Formula, Symmetry, System, Method, Compression modulus [GPa]
NaLiInGaS4, P1, -, MACE-MPA-0 (machine-learned potential), 30
Pt5Al, P4/mmm, -, DFT-PBEsol, 258
Ti2Co3Si, P63/mmc, -, DFT-HSE06, 226
Pd5CdSb, P4/mmm, -, PET-OMAD-S (machine-learned potential), 148
ZrCdAl2, P4/mmm, constrained to the ZrGaAl2 lattice, MACE-MPA-0 (machine-learned potential), 164
HfZr5Se6, P-62m, -, DFT-PBEsol, 108
Nb5MoMn4, P4/mmm, -, PET-OMat-S (machine-learned potential), 207
YOBr, R-3m, -, PET-OMAD-S+D3(BJ) (machine-learned potential), 50
Mg4HfTiO8, P-1, -, MACE-MPA-0 (machine-learned potential), 133
ordered RhAl0.625Ga0.375, R3, -, DFT-PBEsol, 196
MgPbSnSe3, P3m1, constrained to the MgPbSnS3 lattice, MACE-MPA-0 (machine-learned potential), 81
Zr4N, Pm-3m, -, DFT-r2SCAN, 137
MgNiC2, P4/nmm, -, DFT-PBEsol, 152
Mn3Hg3S4Te2, P3m1, -, MACE-MPA-0 (machine-learned potential), 39
Ta3Hf4, I4/mmm, -, MACE-MPA-0 (machine-learned potential), 126
Au5GaP, P4/mmm, -, DFT-HSE06, 116
TiAlCo2, P4/mmm, -, DFT-PBEsol, 193
ordered Mo3Sn0.5Ge0.5, P4/mmm, -, DFT-r2SCAN, 230
ScNi2B2C, I4/mmm, -, DFT-PBEsol, 214
Pt3Zn4, R-3m, -, SevenNet-l3i5 (machine-learned potential), 143
InGa5AsSb5, P3m1, -, SevenNet-l3i5 (machine-learned potential), 29
LaGaB2O6, R-3, -, DFT-PBEsol, 156
Ba3LaCu4, P4/mmm, -, PET-OMat-S (machine-learned potential), 29
LiVTe2, P63/mmc, -, DFT-PBEsol, 54
Y2TeS, R3m, -, DFT-HSE06, 80
MgAl2P2, P63/mmc, -, MACE-MPA-0 (machine-learned potential), 74
Hg4SSe2Te, P4mm, -, DFT-PBEsol, 63
Mn3Fe9NiPt2, Cm, -, MACE-MPA-0 (machine-learned potential), 116
Ti3NbRu2, P4/mmm, on the lattice of Ti3NbCo2, PET-OMat-S (machine-learned potential), 222
HfV2C2, R-3m, -, MACE-MPA-0 (machine-learned potential), 212
YWN3, R3c, -, PET-OMat-S (machine-learned potential), 170
CaLiAs, P-6m2, -, DFT-PBEsol, 45